formula, symmetry, case, functional, remark, calculated bandgap energy [eV], experiment
tetragonal LaOF, P4/nmm, [110] axis strained uniaxially by -3.6%, HSE06@PBE, -, 6.76, -
V2W2CN3, Pmm2, +2% equibiaxial strain in (001), PW91, -, 0.00, -
BaSrRu2O6, Fm-3m, -, DFT (PBEsol), -, 0.00, -
ordered CdS0.5Se0.25Te0.25, Cm, -3% equibiaxial strain in (001), r2SCAN meta-GGA, -, 0.75, -
CsSnI2Br, Imma, C2/m atomic arrangement, DFT (PBE), doubtful: the gap is so narrow that the bands may be crossed or inverted, 0.14, CsSnI2Br (phase not stated): optical gap = 1.37 eV (Tauc plot)
ordered Sc0.5Al0.5N, P4/mmm, -, DFT-LDA, -, 0.48, -
ordered Mg0.25Zn0.75S0.75Te0.25, P3m1, [11-20] axis strained uniaxially by +3%, HSE06 hybrid DFT, -, 1.24, -
W2Mo2S7Se, P3m1, +1% biaxial strain in the (0001) plane, HSE06@PBE, -, 0.95, -
NaLi3Ta2Nb2O12, Cm, -, PBE0@PBE, -, 6.26, -
GeBi2Te4, -, ultrathin sheet, HSE06@PBE, -, 1.38, -
anatase HfO2, I4_1/amd, -, DFT (PBE), -, 4.52, "HfO2 (monoclinic, P21/c): band gap = 5.8 eV"
Hf2Zr3VN6, C2, "+3% strain along the [010] axis, no transverse cell relaxation", DFT (PBEsol), -, 0.00, -
Co4Cu3Al7, P3m1, "+1.6% strain along the [11-20] axis, no transverse cell relaxation", DFT (PBE), -, 0.00, -
GeTiO4, F-43m, -, DFT-LDA, -, 4.22, -
TaWB4, P-6m2, -, optB86b-vdW, -, 0.00, -
InGaAl2O6, R3, -1.2% biaxial strain in the (0001) plane, PBE0@PBE, -, 5.55, -
Mg6SnZnSe8, C2/m, -, HSE06@PBE, -, 0.78, -
ZnN4H8Br2, C2/m, +2% equibiaxial strain in (001), GLLB-SC, -, 7.22, -
ordered BaSnSe1.5Te1.5, P-6m2, 2 GPa, DFT (PBE), -, 0.00, -
CuAu-ordered GaAlN2, P-4m2, -1% biaxial strain in the (001) plane, GW (G0W0 from PBE), -, 4.16, -
Sr2CuSbO6, Fm-3m, -, SCAN, -, 0.00, -
ordered KTa0.5Nb0.5O3, Amm2, "biaxially strained by +1.5% in the (001) plane, cell otherwise fixed", HSE06 hybrid DFT, -, 2.99, unstrained KTa0.5Nb0.5O3 (alloy): band gap = 3.6 eV
wurtzite Si0.5Ge0.5, -, "+2.4% strain along the [11-20] axis, no transverse cell relaxation", PBE0, "doubtful: the step to a band edge, which was taken from another method's bands, may not hold here", 1.37, "Si0.5Ge0.5 (alloy, amorphous): optical gap = 1.43 eV (film, hydrogenated a-Si,Ge:H, about 50 at.% Ge, magnetron sputtered, Tauc plot)"
MnSe, R-3m, 2 GPa, HSE06 hybrid DFT, -, 2.42, "MnSe (NaCl type, Fm-3m) at ambient pressure: band gap = 2.5 eV"